MACE-MPA-0+D3(BJ) (machine-learned potential) predicts that Bi3As5Te6 (Pm) (-1% biaxial strain in the (001) plane) has a strain energy per atom of 0.955 meV atom⁻¹ and an average in-plane stress (σxx + σyy)/2 (tensile > 0) of -0.525 GPa.
PBEsol+DMFT predicts that Sn2Fe5Si (Cmmm) (remark: not the ground state) has a calculated Eg of 0.00 eV.